α-AlF₃(011̄2), six-coordinated site, ligand transfer F* + Zn(CH3)2 → CH3* + ZnF(CH3), which hands CH3 to a top Al atom (originally bonded to 6 F), 1.92 nm² cell by r²SCAN+rVV10 (remark: the saddle may be that of another motion) → Bader charge of the reacting Al atom at the transition state 2.63 e, Bader charge of the reacting F atom at the transition state -0.81 e, Bader charge of the reacting Zn atom at the transition state 1.01 e, Bader charge of the reacting C atom at the transition state -0.83 e
amorphous Al₂O₃ with 7.2×10¹⁴ OH/cm², reaction [C6H5O]* + MoO2Cl2 → Cl* + [C6H5O]MoO2Cl at a full inhibitor layer of phenol (bound by phenol + OH* → C6H5O* + H2O; 3.6 per nm²), less one molecule per cell,, 1.11 nm² cell by r²SCAN+rVV10 (remark: one patch of a glass that a learned potential made; the slab has a lower form) → Bader charge of the reacting Al atom at the transition state 2.58 e, Bader charge of the reacting O atom at the transition state -1.34 e, Bader charge of the reacting Mo atom at the transition state 2.53 e, Bader charge of the reacting Cl atom at the transition state -0.62 e
NH₂/H-terminated AlN(101̄0), with one NH₂ per surface Al and one H per surface N, reaction N-AlMe(OiPr)* + H → N-AlMe* + iPrOH (ligand's removal by a hydrogen atom; following N-H* + AlMe2(OiPr) → N-AlMe(OiPr)* + CH4; the grafted Al is bonded to one N and one NH2 of the surface), 0.93 nm² cell by r²SCAN+rVV10 → Bader charge of the reacting Al atom at the transition state 2.48 e, Bader charge of the reacting O atom at the transition state -1.27 e, Bader charge of the reacting H atom at the transition state 0.12 e
NiAl(110), terrace coverage 1.1 Br/nm², etch step *NiBr + *Br → NiBr2(g) (the Ni is an adatom, and takes Br from the terrace), 0.92 nm² cell by r²SCAN+rVV10 → Bader charge of the reacting Al atom at the transition state 1.76 e, Bader charge of the reacting Br atom at the transition state -0.65 e